crystal  space group  system  functional  result
PPbSY  -  slab cut parallel to the (110) plane, around 12 Å in thickness, indices relative to the ordered structure's axes, outermost Y exchanged for In  revPBE  work function 4.3 eV
GeSiO4  Cmmm  Cl substituting for O (next to 2 Ge and 1 Si), 1 in 16  PBEsol  lattice constant a 6.397 Å; lattice constant b 6.211 Å; lattice constant c 2.835 Å; mean distance from the doped site to its 3 nearest neighbours 2.194 Å; change in volume per atom 8.932 %
Se₄TaW  -  Sb_Ta defect in a sheet, sublattice concentration 1/6  PBE  work function 5.2 eV
AlAs₃Ga₂  P3m1, No. 156  Al_Ga× defect (site 2 of 2), supercell size: 24 atoms  PBE  computed widest gap near the Fermi level 0.652 eV; computed gap between filled and empty levels 0.652 eV